Simulation summary

* ThSi2 (thorium disilicide) [P6/mmm]: r2SCAN meta-GGA smallest principal value of the phonon-limited resistivity tensor at 300 K 12.41 μΩ-cm, ρ_max/ρ_min over crystal directions 1.83, electrical resistivity due to phonon scattering at 77 K, calculated with Ziman's formula and the r2SCAN functional 1.93 μΩ-cm, phonon-limited (1/ρ)(dρ/dT) at T = 300 K from r2SCAN 0.392 % per K, Drude momentum relaxation time at T = 300 K calculated with r²SCAN 11.1 fs, unscreened plasma frequency ω_p from the r²SCAN functional 5.49 eV
* Ir2SrSi2 [I4/mmm]: GGA-PBEsol smallest principal value of the phonon-limited resistivity tensor at 300 K 10.40 μΩ-cm, ρ_max/ρ_min over crystal directions 1.77, Ziman resistivity ρ_e-ph at T = 77 K 2.04 μΩ-cm, phonon-limited (1/ρ)(dρ/dT) at T = 300 K 0.38 % per K, Drude relaxation time at 300 K 19.2 fs, Drude plasma frequency ω_p from PBEsol 4.17 eV